- H_O in low-density a-InGaZnO4 (4.75 g/cm³), charge -1, with H bonded to In at 1.83 Å, In at 2.11 Å, and 2.63 Å from the nearest O: DFT-r2SCAN (remark: a learned potential made the glass; this method's wavenumbers just missed their lab check) frequency of the highest harmonic H mode 1471 cm⁻¹, net Bader charge of H -0.47 e
- α-cristobalite SiO2(101) with 4.9 Q3 silanols (single Si-OH) per nm², reaction O-H* + Sn(NMe2)4 → O-Sn(NMe2)3* + HNMe2 (first ligand exchange), 1.63 nm² cell: r2SCAN+rVV10 ΔE_ZPE of adsorption, prior to reaction 0.00 eV, zero-point energy correction to the reaction energy from the separated reactants to the separated products 0.01 eV
- bare (0001) face of ruthenium, reaction RuCpEt(CO)2 → C9H9O2Ru* + H* (by C-H scission; RuCpEt(CO)2 = dicarbonyl(cyclopentadienyl)(ethyl)ruthenium) at a full inhibitor layer of bis(dimethylamino)dimethylsilane (bound by SiMe2(NMe2)2 → SiC6H17N2* + ½ H2; 1.9 per nm²), 1.57 nm² cell: optB88-vdW//r2SCAN+rVV10 (remark: not checked against measurements; an unconfirmed saddle; the inhibitors move aside, over an unknown barrier) transition-state level, with the zero of energy at the separated reactants 0.59 eV, surface reaction barrier starting from the adsorbed state 1.36 eV, ΔE_TS = E_TS(with inhibitor) − E_TS(without inhibitor), best site on each surface 2.82 eV
- surface-hydroxylated m-HfO2(-111) (2.3 OH_t and 2.3 OH_br per nm²), surface Hf atom (bonded to 7 O and H; 2.0 Å below the adsorbate-free surface's top heavy atom) beside intact adsorbed trisilylamine, coverage 0.76 per nm²: r2SCAN ΔSCF on r2SCAN+rVV10 geometries (remark: its lab check passed, but had no case like this; less sure for a transition metal in a compound) binding energy offset of the hafnium 4f7/2 photoemission peak from the substrate's own peak 0.20 eV, ΔBE_initial(Hf 4f7/2) vs. substrate peak 0.22 eV, Hf 4f7/2 XPS shift due to final-state effects, measured from the substrate's own peak -0.02 eV
- bare Si(100), with buckled dimers (p(2×2)), reaction SiMe3(NMe2) → SiMe3* + NMe2* (dissociative adsorption), 1.18 nm² cell: HSE06-D3(BJ)//r2SCAN+rVV10 (remark: r2SCAN+rVV10 missed its lab check on barriers) barrier height referenced to the adsorbed state 0.90 eV, ΔE‡ measured from the infinitely separated reactants -0.96 eV, barrier for the reverse reaction 1.77 eV
- reaction Co(tmeda)Cl2* + SiH3* → Co(tmeda)Cl* + SiH3Cl* on Si-terminated CoSi2(111), tmeda: tetramethylethylenediamine: r2SCAN+rVV10//rev-vdW-DF2 (remark: the same calculation in rev-vdW-DF2 missed its lab check; only an estimate, as no saddle converged; the top lies below the separated reactants or products) E_act vs. separately adsorbed reactants -0.15 eV